First-principles data

When IrTaSi (F-43m) (-4.5% uniaxial deformation along [111]) is calculated with r2SCAN (remark: without LO-TO splitting), the highest-frequency Γ mode without LO–TO splitting is 329 cm⁻¹.